Simulation summary

Q: What does HSE06 give for the C(O)–Sc(Hf) pair in m-HfO2 (charge +2, spin 1/2, on the O site with 3 Hf at a mean 2.08 Å, about C1 symmetry, nucleus: O with 4 Hf at 2.11 to 2.29 Å, 2.54 Å from the atom with the most spin)?
A: The oxygen-17 hyperfine interaction tensor eigenvalue closest to zero is -7.89 MHz, the principal component of A(¹⁷O) with the second-largest magnitude is -8.07 MHz, the ¹⁷O A-tensor eigenvalue of largest magnitude is -16.6 MHz and the core spin-polarisation contribution to A_iso(¹⁷O) is 1.79 MHz.

Q: What does HSE06 give for Ru(Al) in alpha-Al2O3 (R-3c) (charge 0, spin 1/2, about C3 symmetry, nucleus: O with 4 Al at 1.84 to 1.98 Å, 3.84 Å from the atom with the most spin, mean of 3 alike)?
A: The oxygen-17 hyperfine interaction tensor eigenvalue closest to zero is -0.81 MHz, the principal component of A(¹⁷O) with the second-largest magnitude is -0.84 MHz, the ¹⁷O A-tensor eigenvalue of largest magnitude is -2.05 MHz and the core spin-polarisation contribution to A_iso(¹⁷O) is 0.16 MHz.

Task: estimate the HSE06 result for the Hf(Zr)–Y(Zr) pair in monoclinic ZrO2 (P21/c) (charge +1, spin 1, about C1 symmetry, nucleus: O with 3 Zr at 2.09 to 2.40 Å and 1 O at 2.26 Å, 2.68 Å from the atom with the most spin).
Answer: oxygen-17 hyperfine interaction tensor eigenvalue closest to zero -6.41 MHz, principal component of A(¹⁷O) with the second-largest magnitude 9.33 MHz, ¹⁷O A-tensor eigenvalue of largest magnitude -104 MHz and core spin-polarisation contribution to A_iso(¹⁷O) 36.7 MHz